Task: estimate the DFT-HSE06 result for Br incorporated on the Se sublattice (Br_Se) in tetragonal Cl5 Cs2 Nb1 Se1 (space group I4mm, #107) (on 1 of 4 sublattice sites) (remark: doubtful: it includes the strain energy of another functional's geometry).
Answer: substitutional energy -0.96 eV

Task: estimate the TM result for Zn incorporated on the Pt sublattice (Zn_Pt) in cubic In1 Pd1 Pt1 Y1 (space group F-43m, #216) (on 1 of 8 sublattice sites) (remark: doubtful: it includes the strain energy of another functional's geometry).
Answer: substitutional energy 1.17 eV

Q: What does vdW-DF3-opt2 give for Hg substituting for Cd (next to 3 S and 1 Te) in MgCd2STe2 (space group P3m1) (1 in 8)?
A: The substitutional energy is 0.90 eV.

Q: What does HSE06+D3(BJ) give for Lu incorporated on the W sublattice (Lu_W) in hexagonal WS₂ (on 1 of 8 sublattice sites) (remark: doubtful: the cell isn't fully relaxed)?
A: The substitutional energy is 1.50 eV.

Task: estimate the DFT-r2SCAN result for Co substituting for V in MgV2O4 (space group I41/amd) (1 in 8) (remark: doubtful: the reference from which the result counts may be unsound).
Answer: substitutional energy 2.90 eV

Task: estimate the DFT-HSE06 result for Si incorporated on the As sublattice (Si_As) (next to 1 Al and 3 In) in monoclinic Al3 As2 In2 Sb3 (space group Cm, #8) (on 1 of 6 sublattice sites) (remark: doubtful: it includes the strain energy of another functional's geometry).
Answer: substitutional energy 2.04 eV

Q: What does r2SCAN+rVV10 give for Au incorporated on the Pd sublattice (Au_Pd) (9-fold site) in hexagonal Ca1 Ga6 Pd4 (space group P-6m2, #187) (on 1 of 12 sublattice sites)?
A: The substitutional energy is 0.74 eV.

Task: estimate the rVV10 result for Br substituting for Te in Hf3S3Se2Te (space group P3m1) (1 in 4).
Answer: substitutional energy -1.04 eV

Q: What does DFT-PBEsol give for Ni substituting for Mn (3-fold site) in Mn6B2Si (space group Immm) (1 in 24) (remark: doubtful)?
A: The substitutional energy is 0.39 eV.

Q: What does DFT-r2SCAN give for Si incorporated on the Zn sublattice (Si_Zn) (site 2 of 5) in monoclinic S1 Zn1 (space group Cm, #8) (on 1 of 15 sublattice sites)?
A: The substitutional energy is 3.36 eV.

Q: What does MACE-MPA-0 (machine-learned potential) give for Zn incorporated on the Li sublattice (Zn_Li) in tetragonal Cs1 Hg1 Li1 Se2 (space group I-4m2, #119) (on 1 of 5 sublattice sites)?
A: The substitutional energy is 1.37 eV.

Task: estimate the DFT-r2SCAN result for As substituting for Te (site 6 of 7) in Mo3VSeTe7 (space group P3m1) (1 in 21) (remark: doubtful: it includes the strain energy of another functional's geometry).
Answer: substitutional energy 0.82 eV